Simulation summary

VAg2 (Cmcm, #63) by LDA (remark: not the ground state; doubtful: it includes the strain energy of another functional's geometry) -> E_form 0.40 eV atom⁻¹
BaAgBiSe3 (P21/m, #11) by PET-MAD-S 1.6 (machine-learned potential) -> E_form -1.04 eV atom⁻¹
Ti2V (P-3m1, #164) by rev-vdW-DF2 -> E_form 0.09 eV atom⁻¹
Zr6CuP2 (P-62m, #189) by PBEsol -> E_form -0.80 eV atom⁻¹
Sc2ZrCu3 (P4/mmm, #123) by PBEsol -> E_form -0.21 eV atom⁻¹
Y2NiZn (P4/mmm, #123) by PBEsol -> E_form -0.36 eV atom⁻¹
PbNb2GaSb2 (P-4m2, #115) by mBEEF -> E_form -0.17 eV atom⁻¹
Y2RhSi2 (P4/mbm) by r²SCAN+rVV10 -> E_form -1.00 eV atom⁻¹
MgLuNi2P2 (P-3m1, #164) by r2SCAN -> E_form -0.96 eV atom⁻¹
Heusler Co2MnSb (Fm-3m) by HSE06 -> E_form -0.26 eV atom⁻¹
Ga2Al2Te5Se (Cm, #8) by r²SCAN+D3(BJ) -> E_form -0.48 eV atom⁻¹
LaZn3 (Pmmn) by rev-vdW-DF2 (remark: doubtful: it includes the strain energy of another functional's geometry) -> E_form -0.32 eV atom⁻¹
CaRu2P2 (I4/mmm, #139) by BEEF-vdW -> E_form -0.89 eV atom⁻¹
PbZn3SSe3 (P3m1) by MACE-MPA-0 (machine-learned potential) -> E_form -0.62 eV atom⁻¹
MoSiC2 (R3m, #160) by r²SCAN+SOC -> E_form 0.22 eV atom⁻¹
Y2Au3Si (R-3m, #166) by PET-OMat-S (machine-learned potential) -> E_form -0.59 eV atom⁻¹
ZrRhPdAu (Pmmm, #47) by LDA -> E_form -0.77 eV atom⁻¹
Hf3ZrNb2N6 (P-6m2, #187) by MACE-MPA-0 (machine-learned potential) -> E_form -1.55 eV atom⁻¹
TaW4 (I4/m, #87) by r2SCAN -> E_form -0.08 eV atom⁻¹
La2NiAg (R3m, #160) by r²SCAN+rVV10 -> E_form -0.13 eV atom⁻¹
Y2B3C (Imm2, #44) by r²SCAN+SOC -> E_form -0.54 eV atom⁻¹
In4NP2Sb (P3m1, #156) by PBEsol -> E_form 0.07 eV atom⁻¹
Ta2V3Cr (R-3m) by MACE-MPA-0 (machine-learned potential) -> E_form -0.16 eV atom⁻¹
LiFeO3 (R-3, #148) by PBEsol -> E_form -1.50 eV atom⁻¹